Calculated properties

With DFT-PBEsol, we obtain for Ca3SnF2 (calcium tin fluoride) (Cmcm, No. 63) (under 0.5 GPa pressure) a computed minimum direct energy gap of 1.031 eV.
With r²SCANh, we obtain for PbCdMg2SeTe3 (Pm, No. 6) a computed minimum direct energy gap of 2.502 eV.
Calculations on C18H10Cl2O2Se2 (P21/c, No. 14) with HSE06+D3 yield a computed minimum direct energy gap of 1.915 eV.
With DFT (LDA), we obtain for Sr2Sc2O5 (strontium scandium oxide) (P4/mmm, No. 123) (-2% uniaxial deformation along [100]) a computed minimum direct energy gap of 2.001 eV.